DFT results

When the reaction Si-O + HF → Si-F + H-O of one molecule with one Si-O bond in CaMgSi₂O₆ glass (at one 1.91 Å bond picked for a low product, with the attacked Si bonded to 5 O, and the leaving O to 2 Si and 1 Mg at angles of 93° and 138° to the bond) is calculated with PBE0-D3(BJ) on r2SCAN+rVV10 geometries (remark: a learned potential made the glass; the molecule splits at another bond first), the computed Eg(Γ) of the product cell is 6.35 eV.